{"compound": "SrCo2P2", "space_group": "I4/mmm", "system": "Sb substituting for P, 25% Sb", "method": "PBE", "DOS within ~0.4 eV of EF [states/eV per atom]": 0.715, "degree of spin polarisation around EF [%]": 15.74, "total magnetization of the cell [μB]": 1.727, "maximum local spin moment [μB]": 0.415}
{"compound": "2H-MoSe2", "space_group": "P63/mmc", "system": "neutral Se vacancy, 24-atom cell, Mo-rich", "method": "PET-OMat-S+D3(BJ) (machine-learned potential)", "formation enthalpy [eV]": 2.29}
{"compound": "Nb₅VSn₂", "space_group": "No. 115", "method": "AM05", "mixing energy relative to V₃Sn and Nb₃Sn in the Pm3̄n structure [meV/atom]": 24.77}
{"compound": "Al₄GaAs₃Sb₂", "space_group": "No. 160", "method": "PBE", "density [g/cc]": 4.101, "average nearest-neighbor distance [Å]": 2.525, "lattice parameter along the a axis [Å]": 4.195, "lattice parameter c [Å]": 51.49, "mean Ga–neighbor distance (4 nearest neighbors) [Å]": 2.535, "mean Al–neighbor distance (4 nearest neighbors) [Å]": 2.582}
{"compound": "ordered PbS₀.₅Te₀.₅", "space_group": "No. 156", "system": "(112̄0)-oriented surface, 6.5 Å slab", "method": "HSE06@PBE", "computed Eg (direct) [eV]": 0.939}
{"compound": "LiSi2N3", "space_group": "Cmc21", "system": "(110) surface, 13.8 Å film", "method": "PBE0@PBE", "electron affinity [eV]": 0.96}
{"compound": "Ru₂NiCu", "space_group": "No. 166", "system": "(112̄0)-oriented surface, 6.5 Å slab", "method": "PBE", "DOS within ~0.2 eV of EF [states/eV per atom]": 1.416}
{"compound": "AgIn", "space_group": "No. 187", "method": "PBEsol", "lattice parameter along the a axis [Å]": 3.190, "lattice parameter c [Å]": 4.511, "density [g/cc]": 9.304, "average nearest-neighbor distance [Å]": 2.912, "closest atom–atom distance [Å]": 2.912}
{"compound": "ordered Ta₁.₅Nb₀.₅O₅", "space_group": "No. 8", "method": "PBEsol", "mean Ta–neighbor distance (6 nearest neighbors) [Å]": 1.987, "mean Nb–neighbor distance (6 nearest neighbors) [Å]": 1.993}
{"compound": "BAs", "system": "O atom occupying an As lattice site (OAs) in a sheet, site fraction 1/16", "method": "PBEsol", "remark": "doubtful", "total magnetization of the cell [μB]": 0.991}
{"compound": "SnGe₂N₄", "space_group": "No. 9", "method": "HSE06", "computed widest DOS gap near the Fermi level EF [eV]": 2.255, "computed energy gap between occupied and unoccupied states [eV]": 2.255}
{"compound": "HfSi", "system": "film with its surfaces parallel to the (100) planes, approx. thickness 14 Å, Sc instead of the outermost Hf", "method": "r²SCAN", "DOS within ~0.2 eV of EF [states/eV per atom]": 0.408}
{"compound": "In3Al2P4Sb", "space_group": "Cm", "system": "(010) surface, 6.2 Å film", "method": "PBEsol", "computed band-gap energy [eV]": 0.51}
{"compound": "GeSi₂", "space_group": "No. 156", "system": "Ga atom occupying a Si lattice site (GaSi) (next to 3 Ge and 1 Si), site fraction 1/16", "method": "MS2", "computed widest DOS gap near the Fermi level EF [eV]": 0.707, "computed energy gap between occupied and unoccupied states [eV]": 0.000}
{"compound": "VPd₃Ni₂Si₂Ge", "space_group": "No. 6", "method": "SevenNet-l3i5 (machine-learned potential)", "atomic volume [Å³ per atom]": 13.6}
{"compound": "CoNiGeSi", "space_group": "P21", "system": "(100) surface, 9.0 Å film", "method": "r²SCAN", "WF [eV]": 4.63}
{"compound": "In3PAs2", "space_group": "I-4m2", "method": "PET-OMat-S (machine-learned potential)", "atomic volume [Å³ per atom]": 28.6}
{"compound": "Y3In2N5", "space_group": "R-3m", "method": "HSE06", "computed Eg (direct) [eV]": 2.756}
{"compound": "TiCu", "space_group": "No. 187", "system": "(112̄0)-oriented surface, 5.4 Å slab", "method": "PBEsol", "remark": "doubtful: it includes the strain energy of another functional's geometry", "E_surf [J m-2]": 1.76}
{"compound": "MgPbSSe", "space_group": "No. 160", "method": "PET-MAD-S 1.6 (machine-learned potential)", "atomic volume [Å³ per atom]": 23.4}
{"compound": "fluorite-type NbH2", "space_group": "Fm-3m", "method": "r²SCAN", "lattice parameter along the a axis [Å]": 4.545, "experiment": "a = 4.56 Å (fluorite)"}
{"compound": "La₂YAlO₆", "space_group": "No. 4", "method": "r²SCAN", "directional harmonic mean hole mass ⟨1/mh*⟩⁻¹ [m0]": 1.854, "mixing energy relative to La₃AlO₆ and Y₃AlO₆ in the Cmc21 structure [meV/atom]": 4.493}
{"compound": "Ge₂SiC", "space_group": "No. 156", "system": "(112̄0)-oriented surface, 5.3 Å slab", "method": "LDA", "DOS within ~0.2 eV of EF [states/eV per atom]": 0.550}
{"compound": "tetragonal BaNi₂As₂", "system": "(101)-oriented surface, 3.8 Å slab", "method": "PBEsol", "DOS within ~0.2 eV of EF [states/eV per atom]": 0.431}